Computed values

According to DFT (r2SCAN), ScZr$_2$N$_3$ in Immm has a rigidity modulus of 173 GPa and a Young's modulus of elasticity of 420 GPa.
According to HSE06+D3, Zn$_2$TeO$_5$ in C2/c has an E$_f$ of -1.3 eV atom⁻¹.